DFT results

Crystal & Case & Method & Remark & Height of the middle anion above the metals' mean at s = 0.29 Å [Å] & Height of the middle anion above the metals' mean at s = 0.59 Å [Å] & Height of the middle anion above the metals' mean at s = 0.9 Å [Å] & Height of the middle anion above the metals' mean at s = 1.2 Å [Å] & Height of the middle anion above the metals' mean at s = 1.5 Å [Å] & Height of the middle anion above the metals' mean at s = 1.82 Å [Å] \\
\hline
single layer of In$_{2}$S$_{3}$ adopting an α-In$_{2}$Se$_{3}$-type lattice & at +4% biaxial strain, uniform polarization reversal at fixed lattice, starting with the fourfold metal below and sixfold above, s is the path length over all atoms & r²SCAN+rVV10 & not checked against measurements & 0.40 & 0.38 & 0.34 & 0.29 & 0.23 & 0.16 \\